{"formula": "VTi2C2", "sg": "Cmcm", "xc": "r2SCAN", "slope of ln(magnetic moment) vs. ln(volume)": 2.05, "incompressibility K [GPa]": 237}
{"formula": "Sc4IrAg", "sg": "F-43m", "xc": "r2SCAN", "heat of formation [eV per atom]": -0.53}
{"formula": "Zn5NiZr6", "sg": "Immm", "xc": "r2SCAN", "local magnetic moment on Ni [Bohr magnetons]": 0.86}
{"formula": "Y2Cu4P5", "sg": "I4/mmm", "xc": "r2SCAN", "bulk resistivity times mean free path along the axis where the product is largest [×10⁻¹⁶ Ω m²]": 159}
{"formula": "Ga3Ir2NiZr3", "sg": "P-62m", "xc": "r2SCAN", "plasma frequency [eV]": 1.95, "RMS Fermi velocity [×10⁵ m/s]": 2.54, "interconnect figure of merit ρλ [×10⁻¹⁶ Ω m²]": 39.0, "ω_p,min [eV]": 0.93, "largest principal plasma frequency [eV]": 3.11, "ρ × λ (best axis) [×10⁻¹⁶ Ω m²]": 17.1}
{"formula": "C10H12F2O2S", "sg": "P21", "xc": "r²SCAN+rVV10 shifted to the HSE06 gap", "n (λ = 589 nm, E at 25° to a)": 1.64, "b-axis refractive index at 589 nm": 1.70, "n (λ = 589 nm, E at 29° to c)": 1.83}
{"formula": "Co3MnSb12", "sg": "R-3", "case": "121Sb Mössbauer spectrum", "xc": "r2SCAN", "site-averaged isomer shift δ_IS (rel. to InSb) [mm/s]": -0.79}
{"formula": "InBr2 (indium dibromide)", "sg": "Pnna", "xc": "r²SCAN+rVV10", "average volume per atom [Å3/atom]": 34.5}
{"formula": "MgAg2F5", "sg": "Pbcn", "xc": "r2SCAN", "calculated band gap E_g of the nonmetallic spin channel [eV]": 2.57}
{"formula": "Ta2VTe4", "sg": "C2/m", "xc": "r2SCAN", "DOS at E_F with SOC [per eV per atom]": 0.49}
{"formula": "NpPd2Rb2Te4", "sg": "C2/m", "xc": "r²SCAN+rVV10", "largest local spin moment inside an integration sphere [Bohr magnetons]": 3.49}
{"formula": "Zn3Au2IrZr3", "sg": "P-62m", "xc": "r2SCAN", "shortest Ir–Zn distance [Å]": 2.67, "shortest Au–Zn distance [Å]": 2.71, "shortest Zr–Ir distance [Å]": 2.76}
{"formula": "Co6OF11", "sg": "C2", "xc": "r²SCAN+U shifted to the HSE06 gap", "RI (long-wavelength limit)": 1.68, "electronic contribution to the dielectric constant": 2.82, "589 nm refractive index": 1.75, "long-wavelength Δn": 0.244, "optical anisotropy Δn (589 nm)": 0.360, "Abbe number (ν_d)": 8.4}
{"formula": "Cr3Ta4", "sg": "P6/mmm", "xc": "r2SCAN", "CIE 1976 lightness": 83, "colour parameter a*": 0.00, "colour coordinate b*": 0.00, "C* (CIELAB color)": 0.00}
{"formula": "C17H13BrN4O2S", "sg": "P-1", "xc": "HSE06", "calculated smallest direct gap [eV]": 3.46, "calculated band gap including spin-orbit coupling [eV]": 3.46}
{"formula": "La3CoIn", "sg": "Pm-3m", "xc": "r2SCAN", "average volume per atom [Å3/atom]": 29.8}
{"formula": "KAuCO3", "sg": "Ibca", "xc": "r2SCAN", "average volume per atom [Å3/atom]": 14.5}
{"formula": "Sn3Ir4Sr2Sb", "sg": "P-4m2", "xc": "r2SCAN", "occupation n_5s per Sb atom": 1.6, "occupied Sb 5s band centre relative to E_F [eV]": -10.24, "occupation n_5p per Sb atom": 3.4, "occupied Sb 5p band centre relative to E_F [eV]": -4.09}
{"formula": "C22H12S4", "sg": "C2/c", "xc": "r²SCAN+rVV10", "E(VB) − E(VB−1) [eV]": 0.00}
{"formula": "CaTl2GeCl6", "sg": "R-3", "xc": "r²SCAN+rVV10", "in-plane electron effective mass m*_ab [m_0]": 1.7, "effective electron mass in the c direction [m_0]": 0.65}
{"formula": "SnAgScCa", "sg": "F-43m", "xc": "r2SCAN", "DOS at E_F with SOC [per eV per atom]": 0.53}
{"formula": "GaZn2PdSc4", "sg": "R-3m", "xc": "r2SCAN", "remark": "metallic, and in good metals electrons carry most of the heat", "Pugh ratio (K/G)": 1.95, "longitudinal sound velocity [km s⁻¹]": 5.29, "transverse sound velocity [km s⁻¹]": 2.92, "average sound velocity [km s⁻¹]": 3.25, "Debye temperature [K]": 367, "minimum lattice contribution to the thermal conductivity [W m-1 K-1]": 0.89}
{"formula": "VZnTl2F6", "sg": "Fm-3m", "xc": "r²SCAN+U", "local magnetic moment on V [Bohr magnetons]": 2.30}
{"formula": "Zn3Pt2Mg2", "sg": "C2/m", "xc": "r2SCAN", "CIE 1976 lightness": 88, "colour parameter a*": -1, "colour coordinate b*": 14, "C* (CIELAB color)": 14}
{"formula": "Y2ZrP3", "sg": "I4/mmm", "xc": "r2SCAN", "bulk resistivity times mean free path along the axis where the product is largest [×10⁻¹⁶ Ω m²]": 21.0}
{"formula": "ScPaSr2Sb4", "sg": "P2/m", "xc": "r²SCAN+rVV10", "E(VB) − E(VB−1) [eV]": 0.00}
{"formula": "Ca2Ni3SnGe", "sg": "Pmma", "xc": "r2SCAN", "spectral extent of optical hyperbolicity [eV]": 0.00, "average imaginary part of the interband relative permittivity (800–2500 nm)": 31}
{"formula": "PdAgSn4", "sg": "P4/mmm", "xc": "r2SCAN", "stiffness coefficient c11 [GPa]": 90.2, "stiffness coefficient c12 [GPa]": 69.0, "stiffness coefficient c13 [GPa]": 62.6, "stiffness coefficient c33 [GPa]": 90.3, "stiffness coefficient c44 [GPa]": 9.6, "stiffness coefficient c66 [GPa]": 15.7}
{"formula": "ZnAg2Sc", "sg": "F-43m", "xc": "r2SCAN", "mean Sc Bader volume [Å³]": 11.4, "mean Ag Bader volume [Å³]": 20.4, "mean Zn Bader volume [Å³]": 17.5}
{"formula": "MnHg2Cs3Cl9", "sg": "R-3m", "xc": "r²SCAN+U+rVV10", "m*_DOS (electrons) [m_0]": 0.48, "N_C (300 K) [per cm³]": 8.4e+18, "splitting between the lowest CB and the next like-spin CB [eV]": 1.16, "hole effective mass m_h* [m_0]": 2.5, "hole density-of-states effective mass [m_0]": 3.4, "valence-band effective DOS at 300 K [per cm³]": 1.6e+20}
{"formula": "La8P3SeS4", "sg": "R-3m", "xc": "r²SCAN+rVV10", "ratio of absorption cross-section to particle volume for a small sphere suspended in water at wavelengths of 400 to 700 nm [μm²/μm³]": 10, "ratio of absorption cross-section to particle volume for a small sphere suspended in water at wavelengths of 700 to 1350 nm [μm²/μm³]": 31}
{"formula": "EuScSi2O7", "sg": "C2", "xc": "r²SCAN shifted to the HSE06 gap", "n (λ = 589 nm, E at 21° to c)": 1.72, "b-axis refractive index at 589 nm": 1.79, "n (λ = 589 nm, E at 33° to a)": 1.81}